We ran PBE on orthorhombic NbWTi2O8 in Immm (remark: doubtful: it includes the strain energy of another functional's geometry) and found that its ΔH_mix relative to WTiO4 (Cmmm) and NbTiO4 (Cmmm) is -0.671 meV per atom.
We ran PBEsol on a slab cut parallel to the (110) plane of LiIrGa2 (around 8 angstroms thick, outermost lithium swapped out for silver) and found that its DOS within ~0.2 eV of EF is 0.440 states/eV per atom.